With optB88-vdW, we obtain for monoclinic PdPtBa₄ (No. 12) a formation energy of -0.59 eV per atom.
Calculations on monoclinic YHSSe (No. 11) with MACE-MPA-0 (machine-learned potential) yield a formation energy of -1.29 eV per atom.
Calculations on tetragonal GaNi₂Pd (No. 123) with LAK (remark: doubtful: it includes the strain energy of another functional's geometry) yield a formation energy of -0.21 eV per atom.
Calculations on ZrTeHBr (R3m) with rev-vdW-DF2 yield a formation energy of -1.13 eV per atom.
With LDA, we obtain for Mg2CdZn3O6 (P3m1) (remark: doubtful: it includes the strain energy of another functional's geometry) a formation energy of -2.04 eV per atom.
Calculations on monoclinic Y₆CN₂O₃ (No. 12) with PBEsol yield a formation energy of -2.31 eV per atom.
With rev-vdW-DF2, we obtain for monoclinic NbV₂C₂ (No. 15) (remark: doubtful: it includes the strain energy of another functional's geometry) a formation energy of -0.54 eV per atom.
Calculations on tetragonal Na₂TeO₄ (No. 139) with LAK (remark: doubtful: it includes the strain energy of another functional's geometry) yield a formation energy of -1.57 eV per atom. Experimentally, Na2TeO4 (phase not stated) has a formation enthalpy of -313 kcal/mol (298 K).